r2SCAN meta-GGA run on Cd2InSbO6 in R3, on the lattice of Mg2InSbO6 finished: computed electronic band gap = 2.23 eV